## H2O on the 2×1 Ge(100) surface, each dimer half SH- and half H-terminated, with the SH ends all on one side of the row, molecular adsorption, coverage 0.78 nm⁻²
HSE06-D3//r2SCAN+rVV10 results
remark: not checked against measurements
adsorption energy (negative if bound): -0.42 eV

## θ-alumina (C2/m), fluorine-vacancy pair (F(O)–V(O)), global-minimum configuration found for each charge state
DD-r2SCAN results
remark: not checked against measurements
lowest eigenvalue of the elastic dipole tensor in charge state -1, with the Fermi level at the VBM (positive for lattice expansion): -4.6 eV
second-largest principal value of the elastic dipole tensor Pij at q = -1 with the Fermi level at the valence band edge (positive sign for expansion): 2.0 eV
maximum principal elastic dipole, charge -1, EF − E_VBM = 0 (positive for expansion): 13.4 eV

## bare MgO(100) surface, O atom (bonded to Mo, and to Mg of the surface; O-Mo 1.71 Å, O-surface Mg 2.18 Å) of intact adsorbed MoO2Cl2, adsorbate coverage of 0.71 per nm²
r2SCAN on r2SCAN+rVV10 geometries results
remark: a bond of the surface opens
initial-state Bader charge of O (no core hole): -0.89 e

## 180° domain wall on the (11-20) plane in wurtzite LiI, armchair IDB, +3% biaxial strain in the c-plane
r2SCAN+rVV10 results
remark: not checked against measurements
γDW: 22.9 mJ/m²
domain-wall sideways-motion barrier per unit area (entire wall advancing one step): 22.1 mJ/m²
field for barrierless sideways motion of the domain wall as a whole at T = 0 K: 11 MV/cm
polarisation change across the domain wall: 39.7 μC/cm2

## reaction Ru(PhEt)(chd)* → Ru(chd)* + PhEt* on Ru(0001) precovered with 7.5 NH per nm², 1.59 nm² cell, PhEt: ethylbenzene, chd: 1,3-cyclohexadiene
rev-vdW-DF2 results
remark: DFT didn't follow the whole path
Ru-C bond length in the transition state (breaking bond): 2.18 Å
imaginary frequency of the transition state (magnitude, rigid slab): 49 cm^-1
Q_ads^TS (Bader, net): 0.08 e
zero-point vibrational energy correction to the forward reaction barrier: -0.04 eV

## reaction NiCp(NO)(g) + 2/3 Si3H8(g) → NiSi2(s) + 1/3 CpH(g) + 2/3 C2H2(g) + HCN(g) + CO(g) + 3 H2(g)
ωB97M-V with measured sublimation enthalpies and rev-vdW-DF2's formation energy of the solid results
remark: this method missed its lab check
298 K reaction enthalpy: -2.05 eV

## non-crystalline InGaZnO4 with 6.9 surface OH per nm², reaction O-SiH2(NEt2)* + H2O → O-SiH2(OH)* + HNEt2 (co-reactant's ligand exchange; following O-H* + SiH2(NEt2)2 → O-SiH2(NEt2)* + HNEt2; the grafted Si is bonded to one O of the surface), 1.16 nm² simulation cell
transition-state theory on RPBE//r2SCAN+rVV10 results
remark: r2SCAN+rVV10 missed its lab check on barriers; a lower path may exist; one patch of a glass that a learned potential made
log10(k/s⁻¹) from the adsorbed state at 300 °C: 4.9
log10(k/s⁻¹) from the adsorbed state at 400 °C: 5.9

## the gas-phase reaction Si(OCH3)3(CH2CH2CH3) + SiH(NH2)3 → SiH(OCH3)2(CH2CH2CH3) + Si(NH2)3(OCH3), second reactant: a molecular model of a hydride on nitride; surface modeled: silicon nitride
ωB97X-D3(BJ) results
molar reaction entropy ΔrS at T = 298 K and p = 1 bar: 11.8 J/(mol K)
ΣZPE(products) − ΣZPE(reactants): -0.6 kJ mol⁻¹

## lanthanum and tantalum co-doped tetragonal-phase Hf0.5Zr0.5O2 (P42/nmc), at 6.25% and 6.25% of cation sites, respectively, stress-free, Hf14Zr14La2Ta2O64 SQS supercell, one configuration
HSE results
remark: not checked against measurements
minimum pseudocubic lattice parameter: 5.101 Å
intermediate pseudocubic lattice parameter: 5.119 Å
longest pseudocubic lattice parameter: 5.217 Å

## bixbyite indium oxide (Ia-3), zinc-vacancy pair (Zn(In)–V(O)), charge +1, on the In site with 6 O at 2.13 to 2.23 Å, atom: In with 5 O at 2.09 to 2.15 Å, 2.4 Å from the defect
r²SCAN results
ground-state partial charge on indium from Bader analysis: 1.87 e
In Bader charge variation ΔQ with respect to the perfect lattice: -0.07 e

## monoclinic YAl3N4 (Cm), carbon incorporated on the nitrogen sublattice (C(N)), ordered alloy, 2a site coordinated by 2 Al and 2 Y at an average distance of 1.99 Å
G0W0 from r2SCAN + r2SCAN relaxation energies results
remark: the host's gap may be too narrow; not converged with the cell's size; not checked against measurements
trap level Et − Ev (0/-): 2.30 eV

## gaseous Zr(vinyl)4⁺, doublet, rearranged, cation of: tetravinylzirconium
ωB97X-D3(BJ) results
ZPVE: 4.620 eV